Calculated properties

Task: estimate the PBEsol result for ZrNbMoRu (space group F$\bar{4}$3m).
Answer: volume 16.5 Å³/atom